[r²SCAN] Sc2Nb2C3 [C2/m, No. 12]: wavelength of the dip in reflectivity = 520 nm, dip reflectance = 37 %
[r²SCAN] Dy3Cu4Ge4 [Immm, No. 71]: wavelength of the dip in reflectivity = 540 nm, dip reflectance = 43 %
[r²SCAN] ZrPdAgIn [F-43m, No. 216]: wavelength of the dip in reflectivity = 440 nm, dip reflectance = 36 %
[r²SCAN] Ca4Ag2ZnGa [R-3m]: wavelength of the dip in reflectivity = 550 nm, dip reflectance = 32 %
[r²SCAN] TiNbAl6 [P4/mmm]: wavelength of the dip in reflectivity = 410 nm, dip reflectance = 52 %
[r²SCAN] Fe2Co [Cmmm, No. 65]: wavelength of the dip in reflectivity = 440 nm, dip reflectance = 51 %
[r²SCAN] ScTa4Ru5 [P4/mmm, No. 123]: wavelength of the dip in reflectivity = 720 nm, dip reflectance = 46 %
[r²SCAN+rVV10] Sn4BiSb [Pmmm]: wavelength of the dip in reflectivity = 620 nm, dip reflectance = 79 %
[r²SCAN] Sc4PtCu2Ag [R-3m, No. 166]: wavelength of the dip in reflectivity = 460 nm, dip reflectance = 27 %
[r²SCAN] La2CoCu [P4/mmm, No. 123]: wavelength of the dip in reflectivity = 630 nm, dip reflectance = 45 %
[r²SCAN] Y3MgC [Pm-3m, No. 221]: wavelength of the dip in reflectivity = 440 nm, dip reflectance = 48 %
[r²SCAN] V8Mn [I4/mmm, No. 139]: wavelength of the dip in reflectivity = 420 nm, dip reflectance = 53 %